[DFT-LDA] zirconium chloride (ZrCl4) (P2/c, No. 13): calculated band gap = 3.47 eV
[GGA-PBEsol] NbRuAl2 (I-4m2, No. 119): density of electronic states g(E) within roughly 0.2 eV on either side of the Fermi level = 0.537 states/eV per atom, ⟨vF⟩ = 3.701 10⁵ m/s, G_Hill = 56.00 GPa, VRH-averaged elastic modulus E = 152.3 GPa, single-crystal elastic constant C11 = 235.1 GPa, single-crystal elastic constant C12 = 154.4 GPa
[r²SCAN] Hf6CoNi3Si6 (Cm, No. 8): atomic volume = 15.0 Å³ per atom
[GGA-PBEsol] ordered In0.6Al0.4P (R3m, No. 160) (remark: without LO-TO splitting): ω_max(Γ) = 439 cm-1
[WC] ordered ZnSe0.5Te0.5 (P3m1, No. 156), Se_i^0 defect, +3% biaxial (0001) strain, 36-atom supercell, elemental reference states (remark: doubtful: it includes the strain energy of another functional's geometry): ΔEf = 1.55 eV
[GGA-PBEsol] RuIr (P4/mmm), neutral Ir vacancy, 32-atom cell: density of electronic states g(E) within roughly 0.4 eV on either side of the Fermi level = 0.998 states/eV per atom
[GGA-PBE] La3Si2N3O4 (Immm, No. 71): unit-cell edge length a = 3.637 Å, b-axis lattice constant = 3.725 Å, c lattice constant = 21.35 Å
[r²SCAN] NaLiCuW2O8 (P1, No. 1): magnetization M = 0.08 μB per atom
[GGA-PBE] CaF2-type nickel disilicide, Bi_Si defect, Bi doping level: 25%: density of electronic states g(E) within roughly 0.4 eV on either side of the Fermi level = 0.455 states/eV per atom
[r²SCAN] cadmium selenochromite spinel, Ti_Cr defect, Ti doping level: 25%: unit-cell edge length a = 10.87 Å, avg. dopant–NN distance (6 neighbors) = 2.604 Å, atomic volume change ΔΩ/Ω0 = 1.708 %
[GGA-PBEsol] Hf2Zr3CN4 (Cm, No. 8), V_N^0 defect (site 2 of 4), 30-atom cell, chemical potentials of the pure elements: ΔEf = 3.42 eV
[r2SCAN+D3(BJ)-ATM] Cd5SSe4 (Imm2), (100) surface, 8.7 Å film (remark: doubtful: it includes the strain energy of another functional's geometry): surface energy per unit area = 0.46 J/m²